Computed values

ωB97X-D3(BJ) gives gaseous Cr(CO)4(PH3)⁻ (doublet, anion of: tetracarbonyl(phosphine)chromium) a widest C–Cr–P angle of 176 deg.